A Ga atom (bonded to 4 O; 3.18 Å from the defect) at an O vacancy holding one H (charge -1; as H on metal; the missing O was bonded to 1 In and 2 Ga; nearest metals Ga at 1.4 Å, Ga at 1.6 Å, In at 2.4 Å, Ga at 2.9 Å and Ga at 3.4 Å) in non-crystalline In-Ga oxide of metal composition In:Ga = 1:5 was studied in DFT (r2SCAN) (remark: such values missed their lab check; a learned potential made the glass; metals trap two of the electrons, and in HSE06 such forms are almost never as stable as charge +1), where its nuclear quadrupole coupling constant C_Q of ⁷¹Ga equals -22.2 MHz and its η_Q equals 0.47.

A Ga atom (bonded to 5 O at 1.84 to 2.11 Å) in amorphous In-Ga-Zn-O (In:Ga:Zn = 1:4:1) (quenched structure 6, no defects) was studied in r²SCAN with semicore states (remark: such values missed their lab check; a learned potential made the glass), where its nuclear quadrupole coupling constant C_Q of ⁷¹Ga equals 20.5 MHz.

A Ga atom (bonded to 4 O at 1.83 to 1.89 Å) in non-crystalline In-Ga oxide of metal composition In:Ga = 1:2 (quenched structure 5, no defects) was studied in LAK on r²SCAN geometries (remark: such values missed their lab check; a learned potential made the glass; the sign means little, as η is near 1), where its nuclear quadrupole coupling constant C_Q of ⁷¹Ga equals -18.0 MHz.

A Ga atom (bonded to 4 O; 3.48 Å from the defect) at interstitial H (charge -1; as H on metal; nearest metals Zn at 1.7 Å, Zn at 1.8 Å, Zn at 1.9 Å, Ga at 3.5 Å and In at 3.5 Å) in amorphous In-Ga-Zn-O (In:Ga:Zn = 2:1:3) was studied in DFT (r2SCAN) (remark: such values missed their lab check; a learned potential made the glass; usually not the lowest form at this charge; includes a lasting rearrangement of the glass), where its nuclear quadrupole coupling constant C_Q of ⁷¹Ga equals 15.6 MHz and its η_Q equals 0.71.

A Ga atom (bonded to 4 O at 1.80 to 1.90 Å) in non-crystalline Ga-Zn oxide of metal composition Ga:Zn = 5:1 (quenched structure 4, no defects) was studied in r²SCAN with semicore states (remark: such values missed their lab check; a learned potential made the glass), where its nuclear quadrupole coupling constant C_Q of ⁷¹Ga equals -33.6 MHz.

Within DFT (r2SCAN), a Ga atom (bonded to 4 O; 3.90 Å from the defect) at an O vacancy holding two H (charge 0; as two H on metals; the missing O was bonded to 1 In, 1 Ga and 1 Zn; nearest metals Ga at 1.8 Å, Zn at 1.9 Å, In at 2.2 Å, Ga at 3.2 Å and Ga at 3.5 Å) in amorphous In-Ga-Zn-O (In:Ga:Zn = 3:2:1) (remark: such values missed their lab check; a learned potential made the glass) is found to have a nuclear quadrupole coupling constant C_Q of ⁷¹Ga of 21.7 MHz and a η_Q of 0.67.

A Ga atom (bonded to 4 O; 3.63 Å from the defect) at interstitial H (charge -1; as a hydroxyl; nearest metals Ga at 2.4 Å, Ga at 2.4 Å, Ga at 2.6 Å, Ga at 2.9 Å and Ga at 3.0 Å) in non-crystalline Ga-Zn oxide of metal composition Ga:Zn = 2:1 was studied in HSE06 on r²SCAN geometries (remark: such values missed their lab check; a learned potential made the glass; metals trap two of the electrons; includes a lasting rearrangement of the glass), where its nuclear quadrupole coupling constant C_Q of ⁷¹Ga equals 15.3 MHz.

A Ga atom (bonded to 4 O; 3.52 Å from the defect) at an O vacancy with one H 2.9 Å away (charge -1; as H on metal; the missing O was bonded to 3 Ga; the metals nearest to the vacant site are Ga at 1.3 Å, Ga at 1.6 Å, Ga at 2.6 Å, Ga at 3.5 Å and Ga at 3.5 Å) in amorphous Ga₂O₃ (a-Ga₂O₃) was studied in HSE06 on r²SCAN geometries (remark: such values missed their lab check; a learned potential made the glass; metals trap two of the electrons), where its nuclear quadrupole coupling constant C_Q of ⁷¹Ga equals -22.2 MHz.

Within DFT (r2SCAN), a Ga atom (bonded to 4 O; 3.28 Å from the defect) at an O vacancy holding one H (charge -1; as H on metal; the missing O was bonded to 2 Ga and 1 Zn; nearest metals Ga at 1.4 Å, Zn at 1.9 Å, Ga at 2.3 Å, Ga at 3.0 Å and Zn at 3.4 Å) in amorphous InGaZnO₄ (a-InGaZnO₄) (remark: such values missed their lab check; a learned potential made the glass; it may ionize in a larger cell; metals trap two of the electrons, and in HSE06 such forms are almost never as stable as charge +1) is found to have a nuclear quadrupole coupling constant C_Q of ⁷¹Ga of -10.8 MHz and a η_Q of 0.35.

A Ga atom (bonded to 4 O; 2.52 Å from the defect) at an O vacancy holding one H (charge -1; as H on metal; the missing O was bonded to 4 Zn; nearest metals Zn at 1.6 Å, Zn at 1.8 Å, Zn at 1.8 Å, Zn at 2.3 Å and Zn at 3.1 Å) in amorphous In-Ga-Zn-O (In:Ga:Zn = 1:3:6) was studied in HSE06 on r²SCAN geometries (remark: such values missed their lab check; a learned potential made the glass; metals trap two of the electrons, and in HSE06 such forms are almost never as stable as charge +1), where its nuclear quadrupole coupling constant C_Q of ⁷¹Ga equals -11.3 MHz.

A Ga atom (bonded to 5 O; to 4 O without the defect; 3.56 Å from the defect) at interstitial H (charge -1; as H on metal; nearest metals Zn at 1.6 Å, Zn at 1.7 Å, Ga at 2.8 Å, Ga at 3.3 Å and Zn at 3.4 Å) in non-crystalline Ga-Zn oxide of metal composition Ga:Zn = 1:1 was studied in DFT (r2SCAN) (remark: such values missed their lab check; a learned potential made the glass; usually not the lowest form at this charge; includes a lasting rearrangement of the glass), where its nuclear quadrupole coupling constant C_Q of ⁷¹Ga equals -10.1 MHz and its η_Q equals 0.89.

Within LAK on r²SCAN geometries, a Ga atom (with a share of the trapped electrons; neighbours O at 1.88, 1.91 and 1.95 Å; nearest metal In at 2.65 Å; 1.81 Å from the defect) at an O vacancy (charge 0; the missing O was bonded to 1 In and 2 Ga; nearest metals In at 1.3 Å, Ga at 1.8 Å, Ga at 2.4 Å, In at 3.3 Å and Zn at 3.5 Å) in amorphous In-Ga-Zn oxide (In:Ga:Zn = 2:3:1) (remark: such values missed their lab check; a learned potential made the glass) is found to have a nuclear quadrupole coupling constant C_Q of ⁷¹Ga of -21.3 MHz and a η_Q of 0.24.

Within LAK on r²SCAN geometries, a Ga atom (bonded to 5 O; 3.02 Å from the defect) at an O vacancy (charge +2; the missing O was bonded to 2 In and 1 Ga; nearest metals In at 2.1 Å, In at 2.7 Å, Ga at 3.0 Å, Ga at 3.0 Å and Ga at 3.2 Å) in non-crystalline In-Ga oxide of metal composition In:Ga = 1:1 (remark: such values missed their lab check; a learned potential made the glass; includes a lasting rearrangement of the glass) is found to have a nuclear quadrupole coupling constant C_Q of ⁷¹Ga of 17.0 MHz.

A Ga atom (bonded to 4 O; 3.40 Å from the defect) at an O vacancy holding one H (charge -1; as H on metal; the missing O was bonded to 1 In, 1 Ga and 1 Zn; nearest metals Zn at 1.7 Å, Ga at 1.9 Å, In at 2.6 Å, Ga at 3.0 Å and Ga at 3.4 Å) in amorphous In-Ga-Zn-O (In:Ga:Zn = 1:2:1) was studied in HSE06 on r²SCAN geometries (remark: such values missed their lab check; a learned potential made the glass; it may ionize in a larger cell; metals trap two of the electrons, and in HSE06 such forms are almost never as stable as charge +1), where its nuclear quadrupole coupling constant C_Q of ⁷¹Ga equals 8.7 MHz.